First-principles data

BaPd2Ga (space group Pmmn, no. 59) by DFT (PBEsol) → energy of formation -0.68 eV/atom
Zr5Au3 (space group P4/mmm) by DFT (PBEsol) → energy of formation -0.46 eV/atom
AuAsSe4 (space group C2/c) by hybrid DFT (HSE06) → energy of formation 0.02 eV/atom
Al5As2Sb3 (space group R-3m, no. 166) by hybrid DFT (HSE06) (remark: doubtful: it includes the strain energy of another functional's geometry) → energy of formation -0.10 eV/atom